solid Fe(C7H8BO2)(C5H5) (C7H8BO2 has SMILES c1cc[c-](B2OCCO2)c1), molecular crystal, space group P212121, 4 formula units per primitive cell by rev-vdW-DF2 => d_avg(Fe–C) 2.037 Å, closest intermolecular B···H contact 2.82 Å, closest intermolecular C···H contact 2.69 Å, shortest nonbonded H...H distance between molecules 2.13 Å, closest intermolecular Fe···C contact 4.31 Å